DFT results

Ca2CdZn3Te6 [P3m1] was studied in PET-OMat-S (machine-learned potential) (remark: without LO-TO splitting), where its ω_max(Γ) equals 235 cm⁻¹.
WHfNbO6 [P312] (on the lattice of WHfTiO6) was studied in r²SCAN, where its N(E) within ~0.2 eV of EF equals 0.775 states/eV per atom.